Simulation summary

When H2 adsorbed on a full inhibitor layer of HCOOH (bound by HCOOH + OH* → CHO2* + H2O; 1.4 per nm²) on methylated amorphous SiO2 with 2.8 × 10¹⁴ Si-CH3/cm² and 1.4 × 10¹⁴ OH/cm² (SiOCH model) (at a gas pressure of 10 Pa, in a 1.45 nm² simulation cell) is calculated with transition-state theory on ωB97M-V//r2SCAN+rVV10 (remark: r2SCAN+rVV10 missed its lab check on layers' densities and losses; one patch of a glass that a learned potential made; the slab may have a lower form), the log10 θ_eq of the intact molecule at 250 °C, neglecting reactions is -6.9.
We ran transition-state theory on optB88-vdW//r2SCAN+rVV10 on MoCl5 adsorbed on a full inhibitor layer of (dimethylamino)trimethylsilane (bound by SiMe3(NMe2) + H* → SiC3H9* + C2H7N; 2.0 per nm²) on β-phase Si3N4(0001) covered by 6.0 OH and 6.0 NH per nm² (at a gas pressure of 10 Pa, in a 1.50 nm² simulation cell) (remark: not checked against measurements; the slab has a lower form; with estimated vibrations) and found that its log10 θ_eq of the intact molecule at 400 °C, neglecting reactions is -9.1.